Calculated properties

With PET-OMat-S (machine-learned potential), we obtain for ZrAs (Fm-3m) an energy of formation of -1.1 eV/atom.